Simulation summary

compound, space group, case, theory, remark, WF [eV]
tetragonal PTa, "I4₁md, No. 109", "(110) slab, 5.9 Å film", PBE, -, 3.83
GaPb2Sn2, P2/c, "(100) surface, 12.2 Å film", PBEsol, -, 3.85
HfSeTe, -, sheet, r2SCAN, doubtful, 4.74
orthorhombic PdSi₂Ti, "Pmn2₁, No. 31", "(010) slab, 17.2 Å film", PBE, -, 4.56
Bi2Sb2SeTe5, -, "neutral Bi vacancy in a sheet, 20-atom cell", r2SCAN+rVV10, doubtful, 5.41
O₄SnTi, -, "(010) thin film, about 10 Å thick ({110} on the underlying tetragonal axes), with Se for the outermost O", revPBE, -, 5.46
Li5TlIn, R3m, "(11-20) surface, 6.8 Å film", WC, -, 3.57
hexagonal CsTaTe₃, "P6₃/mmc, No. 194", "(101̄0) slab, 13.8 Å film", WC, -, 3.60
AlB2-type B₂Lu, -, "(112̄0) slab, 8.0 Å film", PBEsol, -, 3.47
RuCoNiCu, I-4m2, "(100) surface, 7.1 Å film", r2SCAN, -, 4.98
CsCl-type MnNi, -, "(110) slab, 6.2 Å film", vdW-DF-cx, -, 4.39
Heusler AlRu₂Ti, -, "(110) slab, 12.8 Å film", LDA, -, 4.91
CaSr3, -, "(111) film, about 14 Å thick", r2SCAN, -, 2.74
PdNiSi2, Pmc21, "(010) surface, 11.9 Å film", PBE, -, 4.30
HfS₂Se₂Ti, -, "indium dopant on a hafnium site (In_Hf) in a sheet, 25% In", r2SCAN, -, 6.08
monoclinic Ag₃P₇Sn, "P2₁/m, No. 11", "(010) slab, 5.5 Å film", r2SCAN+D3(BJ), -, 5.41